compound	space group	system	theory	remark	N↑ − N↓ in the atom's Voronoi cell [electrons]
o-HfO2	Pca21	Ta-Al pair (Ta_Hf–Al_Hf), charge -1, spin 1/2, about C1 symmetry, nucleus: Hf with 7 O at 2.02 to 2.28 Å, 3.42 Å from the atom with the most spin	DD-PBE0 on HSE06 geometries	the electron may be partly the host's own	0.007
4H-CSi	P63mc	Si-Mg pair (Si_C–Mg_Si), 4H polytype, charge +3, spin 1/2, on the quasi-cubic site of C and the quasi-cubic site of Si, about Cs symmetry, nucleus: Si with 4 C at 1.82 to 1.97 Å, 1 Mg at 2.39 Å and 3 Si at 2.45 to 2.49 Å, part of the defect, 4.29 Å from the atom with the most spin	r²SCAN on HSE06 geometries	-	0.000